DFT results

Ta3Ru4Rh2B6 (P1) was studied in r2SCAN, where its calculated band gap equals 0.00 eV.

Within r2SCAN, Mg3Ag (Fm-3m) is found to have a calculated band gap of 0.00 eV. In experiments on Mg3Ag (phase not stated), the band gap is 0 eV (metallic, no gap).

Within HSE06, NaPdPS4 (I4/mcm) is found to have a calculated band gap of 2.25 eV.

Within r2SCAN+rVV10, SrPr2Pt3 (Cmcm) (remark: 4f levels left out) is found to have a calculated band gap of 0.00 eV.